Calculated properties

Within TASK, O on C's site with added H near the interface of SiO2 on the polar faces of 4H-SiC (4.2 Å into the 4H-SiC from interface 1, the Si face, (0001), of 4H-SiC against SiO2) (remark: one site in one model; the same calculation in HSE06 missed its lab check) is found to have a thermodynamic transition level ε(+1/0) relative to the 4H-SiC valence band maximum of 2.65 eV and a thermodynamic transition level ε(0/-1) relative to the 4H-SiC valence band maximum of 2.48 eV.